Calculated properties

Ga4SbAs3 (#186); PBEsol; ΔH_f -0.23 eV per atom
Tl2PbBr4 (#12), -1.2% axial strain in the [100] direction; mBEEF; hole eff. mass (directional harmonic avg.) 0.583 m_0